DFT results

## In3Al2As2NP2 in #8
r²SCAN results
avg. NN distance (N): 1.889 Å
avg. NN distance (As): 2.464 Å